Computed values

Zn2PN3 in Cmc21
functional: MS-B86bl
cell volume per atom: 10.7 Å3/atom

WAs in I41md
functional: DFT-PBEsol
cell volume per atom: 16.0 Å3/atom